{"compound": "alpha-WCl6", "system": "at 1.5 GPa", "method": "r2SCAN+rVV10", "reciprocal of the direction-averaged inverse hole effective mass [m_0]": 0.873}
{"compound": "BiInS3", "space_group": "Cmc21", "method": "r2SCAN+D3(BJ)", "reciprocal of the direction-averaged inverse hole effective mass [m_0]": 0.754, "median photon energy hν for optical transitions [eV]": 4.507}
{"compound": "CaNiBr6", "space_group": "R-3", "method": "PBEsol", "reciprocal of the direction-averaged inverse hole effective mass [m_0]": 0.758, "isotropic shear modulus μ (Hill approximation) [GPa]": 9.82, "Hill-averaged Young's modulus [GPa]": 26.70, "C11 [GPa]": 44.21, "C12 [GPa]": 21.99}
{"compound": "Ga4SiC4", "space_group": "P63mc", "system": "+1.5% biaxial strain in the (0001) plane, other dimensions held", "method": "GLLB-SC", "reciprocal of the direction-averaged inverse hole effective mass [m_0]": 0.450}
{"compound": "Mg2GaVO6", "space_group": "R3", "method": "r2SCAN", "reciprocal of the direction-averaged inverse hole effective mass [m_0]": 1.253}
{"compound": "KLaSn2O6", "space_group": "P4/mmm", "method": "PBEsol+D3(BJ)", "remark": "doubtful", "reciprocal of the direction-averaged inverse hole effective mass [m_0]": 1.989}
{"compound": "CsRbH2Cl4", "space_group": "I422", "system": "at 1.5 GPa", "method": "LDA", "reciprocal of the direction-averaged inverse hole effective mass [m_0]": 1.241}
{"compound": "SnGaCl5", "space_group": "Immm", "method": "PBEsol", "reciprocal of the direction-averaged inverse hole effective mass [m_0]": 0.582}
{"compound": "YAl6BN8", "space_group": "P3m1", "method": "rev-vdW-DF2", "reciprocal of the direction-averaged inverse hole effective mass [m_0]": 1.197}
{"compound": "CdCN2", "space_group": "R-3m", "system": "-1.6% biaxial strain in the (0001) plane", "method": "PBEsol", "remark": "doubtful", "reciprocal of the direction-averaged inverse hole effective mass [m_0]": 0.805}
{"compound": "SnTe", "system": "isolated sheet", "method": "r2SCAN", "reciprocal of the direction-averaged inverse hole effective mass [m_0]": 0.059}
{"compound": "Cd3PbS3Se", "space_group": "Amm2", "method": "LDA", "reciprocal of the direction-averaged inverse hole effective mass [m_0]": 0.864}
{"compound": "C7H6FN3O4S2", "space_group": "P1", "system": "-1.2% biaxial strain in the (001) plane", "method": "rVV10", "remark": "doubtful: the cell isn't fully relaxed", "reciprocal of the direction-averaged inverse hole effective mass [m_0]": 5.126, "elastic strain energy [meV/atom]": 0.153, "avg. in-plane stress (+ = tension) [GPa]": -0.322}
{"compound": "CdAl4SbAs3Se", "space_group": "Pm", "system": "+2.25% biaxial strain in the (100) plane", "method": "mBEEF", "reciprocal of the direction-averaged inverse hole effective mass [m_0]": 0.305}
{"compound": "C10H4Cl2N4S4", "space_group": "P21/c", "method": "r2SCAN+D3(BJ)", "remark": "doubtful", "reciprocal of the direction-averaged inverse hole effective mass [m_0]": 2.114}
{"compound": "C18H10S4", "space_group": "P-1", "method": "rVV10", "remark": "doubtful: the cell isn't fully relaxed", "reciprocal of the direction-averaged inverse hole effective mass [m_0]": 1.193, "isotropic shear modulus μ (Hill approximation) [GPa]": 5.47, "Hill-averaged Young's modulus [GPa]": 14.63, "Hill-averaged Poisson ratio": 0.339}